Simulation summary

Task: estimate the r2SCAN+U result for Sc₂V₂O₇ (#12) (remark: the magnetic order is undecided).
Answer: magnetic moment per atom 0.2 μB per atom

Q: What does r2SCANh give for Y8Sc18VN27 (C2/m) (remark: the magnetic order is undecided)?
A: The magnetic moment per atom is 0.0 μB per atom.

Q: What does r²SCAN give for Ti₄₇MoIn₁₆ (#8)?
A: The magnetic moment per atom is 0.0 μB per atom.

Task: estimate the r²SCAN result for CaNiGe (Pnma).
Answer: magnetic moment per atom 0.0 μB per atom

Task: estimate the r²SCAN result for NaLi₂AsO₄ (#31).
Answer: magnetic moment per atom 0.0 μB per atom

Q: What does r2SCANh give for Ag₂₄TaP₇Se₃₂ (#8)?
A: The magnetic moment per atom is 0.0 μB per atom.

Task: estimate the r2SCAN+rVV10 result for AlTeI (#14).
Answer: magnetic moment per atom 0.0 μB per atom

Task: estimate the r²SCAN result for ReTeSe (#2).
Answer: magnetic moment per atom 0.0 μB per atom

Task: estimate the r²SCAN result for Fe3GaSi2 (P-3m1).
Answer: magnetic moment per atom 0.0 μB per atom

Task: estimate the r²SCAN result for Zr₃Ga (#86) (remark: the magnetic order is undecided).
Answer: magnetic moment per atom 0.1 μB per atom

Q: What does r²SCAN give for TaNi₃Pt₄ (#139) (remark: the magnetic order is undecided)?
A: The magnetic moment per atom is 0.0 μB per atom.

Task: estimate the r2SCAN+U+rVV10 result for Mg₃BeCr₈F₄₈ (#2) (remark: the magnetic order is undecided).
Answer: magnetic moment per atom 0.1 μB per atom

Q: What does r²SCAN give for perovskite strontium tantalum oxynitride (#140)?
A: The magnetic moment per atom is 0.0 μB per atom.

Q: What does r²SCAN give for Hf₃N₂ (#12)?
A: The magnetic moment per atom is 0.0 μB per atom.

Task: estimate the r²SCAN result for Y₂NiAl₄Si₂ (#139).
Answer: magnetic moment per atom 0.0 μB per atom

Q: What does DFT-LDA give for ScGe₃ (#63)?
A: The magnetic moment per atom is 0.0 μB per atom.